Calculated properties

1. Ba2MgAu4Ge3 in P-4m2, neutral Mg interstitial, 30-atom cell, from the pure elements: PBEsol energy of formation 1.07 eV
2. CuCoAs in P4/nmm, neutral As vacancy, 24-atom cell, from the pure elements: r2SCAN energy of formation 2.22 eV
3. YRh2Sn in P4/mmm, neutral Y-on-Sn antisite, 32-atom cell, from the pure elements: PBEsol energy of formation -0.18 eV
4. In2GaPSb2 in I-4m2, neutral Ga-on-Sb antisite, 30-atom cell, from the pure elements: mBEEF (remark: doubtful: it includes the strain energy of another functional's geometry) energy of formation 1.35 eV